Calculated properties

clean (0001) surface of ruthenium, one impact of a neutral 25 eV H atom, incidence: normal, aim offset: 0.1 Å from the highest Ru, impact parameters: 0.10 Å (Ru, top) and 1.48 Å (Ru, 2.0 Å below top), slab: 0 K, depth origin: highest host atom (negative = above) | r2SCAN molecular dynamics (remark: the pseudopotentials make the closest collision's repulsion too high; one trajectory, not a mean; leaves out the loss to the electrons, which may be larger) | projectile depth after 0.1 fs: -2.81 Å | projectile depth after 1 fs: -2.18 Å | projectile depth after 1.9 fs: -1.55 Å | projectile depth after 2.8 fs: -0.93 Å | projectile depth after 3.3 fs: -0.76 Å | projectile depth after 4.4 fs: -1.24 Å
Os–Pt pair (neutral atoms, isolated), different orbitals for different spins, lowest state found | scalar-relativistic Hartree-Fock (remark: unlike r2SCAN's) | net number of unpaired electrons at 0.6 Å: 4 | net number of unpaired electrons at 1.3 Å: 2 | net number of unpaired electrons at 1.6 Å: 2 | net number of unpaired electrons at 2 Å: 6 | net number of unpaired electrons at 2.2 Å: 6
IGZO (InGaZnO4) [P2/m], W-vacancy pair (W_{In}–V_{In}), ordered cation sublattice, most stable configuration taken separately for each charge state | r2SCAN meta-GGA (remark: not checked against measurements) | V_rel (q = 0): -1.0 Å^3 | rate of change of formation energy with (001) in-plane biaxial tensile strain at charge 0: 182 meV/% | strain derivative of the defect formation energy under uniaxial tension along [100], charge state 0: 45 meV/%
α-cristobalite SiO2(101) with 4.9 single silanols per nm², reaction O-Sn(NMe2)3* + OH → O-Sn(NMe2)2(OH)* + NMe2 (ligand's substitution by a radical; following O-H* + Sn(NMe2)4 → O-Sn(NMe2)3* + HNMe2; the grafted Sn is bonded to one O of the surface), 1.63 nm² cell | transition-state theory on ωB97M-V//r2SCAN+rVV10 with a CCSD(T) cluster correction (remark: not checked against measurements; an electron probably moves on adsorption; the products lie above the transition state; the saddle may be that of another motion; the surface has already gained unpaired spins) | log10 of the surface reaction rate constant in s⁻¹, starting from the adsorbed state, at 100 °C: 9.0 | log10 of the surface reaction rate constant in s⁻¹, starting from the adsorbed state, at 200 °C: 9.7 | log10 of the surface reaction rate constant in s⁻¹, starting from the adsorbed state, at 300 °C: 10.2 | log10 of the surface reaction rate constant in s⁻¹, starting from the adsorbed state, at 400 °C: 10.6
bare NiAl(110) surface, C atom (bonded to 3 F and C) of intact adsorbed CF3COOH, surface concentration Γ = 1.08 nm⁻² | RPBE ΔSCF on r2SCAN+rVV10 geometries (remark: its lab check passed, but had no case like this) | C 1s binding energy (referenced to the Fermi level, calibrated to one measured line): 291.21 eV
OH⁻-induced Ge–Ge cleavage of GeH(GeH3)F-GeH3 in water (cluster model for Ge), microsolvated by 3 extra waters, 1 mol/L etchant, associative route | r2SCAN-D4/SMD//B3LYP-D4 (remark: this method missed its lab check) | G(reactant complex) − G(separated reactants) at 25 °C: 22.4 kJ/mol | G(first intermediate, adduct) − G(separated reactants) at 25 °C: -2.3 kJ/mol | ΔG of the second intermediate vs. separated reactants (bond broken, new group bound to the center, 25 °C): 55.9 kJ/mol | ΔG(TS3, H transfer) vs. separated reactants at 25 °C: 67.1 kJ/mol | ΔG of the product complex vs. separated reactants (25 °C): -8.9 kJ/mol
Si(100)-(2×1), with one F on each dimer atom, surface Si atom (bonded to F and 2 Si, and to O of the adsorbate; 1.4 Å below the adsorbate-free surface's top heavy atom) beside reacted CoCp(CO)2 (inserted into a surface Si-Si bond), coverage 0.85 per nm² | HSE06 ΔSCF on r2SCAN+rVV10 geometries (remark: its lab check passed, but had no case like this; other products may be lower) | Si 2p3/2 XPS binding energy referred to the vacuum level of the surface before adsorption and calibrated to a single measured peak: 107.62 eV | ΔEB(Si 2p3/2) relative to the substrate line: 1.89 eV
a free-standing (010) film of 6 cation layers cut from polar orthorhombic (Pca21) HfO2, polar axis c, with 2 × (O replaced by NH) on each face per 26 Å² cell | HSE06 on r2SCAN+rVV10 geometries (remark: this method missed its lab check; sensitive to the arrangement of H; the k-mesh can miss a band edge) | IP (bulk VBM, average of both sides): 6.63 eV